Compound  Symmetry  System  Functional  Remark  Result  observed
Sn₂ScZr₅  I4/mmm  -  r2SCAN  -  transverse elastic wave velocity in the polycrystal 2.537 km s⁻¹; Θ_D (elastic) 300.1 K  -
AgAuYMg  -  (110)-oriented slab, about 7 Å thick, with In for the outermost Ag  HSE06  -  work function 3.81 eV  -
Zn₄Cu₃Ru  P4/mmm  Vac(Zn)[0], 32-atom cell, from the pure elements  r2SCAN+SOC  doubtful: it includes the strain energy of another functional's geometry  E_f 1.51 eV  -
Bi₂PtSr₆  P6̄2m  K(Sr) (11-fold site), 1 in 18  PBEsol  -  substitution energy E_sub 0.58 eV  -
Al₁₂V (0 0 1)  Im3̄  3.8 Å film  HSE06  -  theoretical bandgap energy 0.00 eV  -
Al₄NiPtRu₂  P4mm  -  PBEsol  -  lowest zone-centre optic mode frequency (negative when imaginary) 78.31 cm-1  -
Sc3Ag2Ga4  C2/m  (001) surface, 21.8 Å film  HISS  -  work function 4.23 eV  -
Ge₆SiC (0 1 0)  Cm  7.5 Å film  HISS  doubtful: it includes the strain energy of another functional's geometry  surface energy σ 0.95 J m-2  -
VHf2S6  P-31m  -  LDA  -  density of states N(E) averaged over approximately E_F ± 0.4 eV 0.438 states/eV per atom; spin polarization around the Fermi energy 78.60 %; largest local spin magnetic moment μ_spin 1.025 μ_B  -
Ti₅B₂Se  I4/mcm  Hᵢ[0], 32-atom cell  LDA  -  density of states N(E) averaged over approximately E_F ± 0.4 eV 0.998 states/eV per atom  -
hexagonal close-packed titanium (101̄1)  -  15.4 Å film  r2SCAN  -  work function 3.94 eV  Ti (P63/mmc): work function = 4.33 eV (clean surface in vacuum)
AlIn₅N₃As₃  P31m  -  PET-OMAD-S (machine-learned potential)  -  Hill shear modulus 21.65 GPa; modulus of elasticity (Hill average) 59.34 GPa; second-order elastic constant C11 93.64 GPa; second-order elastic constant C12 66.58 GPa; second-order elastic constant C13 54.97 GPa; second-order elastic constant C33 159.5 GPa  -